DFT results

[Pt(NO$_{3}$)$_{2}$(H$_{2}$O)$_{2}$](aq), square planar, singlet, ligand bound by 2 O; ligand, in any protonation state: nitrate
functional: B3LYP-D4/C-PCM with no outer waters
Pt–O(ligand) distance: 2.029 Å
bond length R(Pt–OH₂): 2.044 Å